compound; space group; method; result
Mo3CoPtN; P2_13; r2SCAN meta-GGA; "plasma frequency 1.70 eV; RMS Fermi velocity 1.36 ×10⁵ m/s; ρλ 25.0 ×10⁻¹⁶ Ω m²; spin polarization of the current 3 %"
La2MgAu4Sn; P-3m1; r2SCAN meta-GGA; "plasma frequency 3.84 eV; RMS Fermi velocity 3.95 ×10⁵ m/s; ρλ 15.5 ×10⁻¹⁶ Ω m²; minimum plasma energy ħω_p 3.21 eV; highest plasma frequency ω_p in any direction 4.12 eV; ρλ product along the best axis 14.1 ×10⁻¹⁶ Ω m²"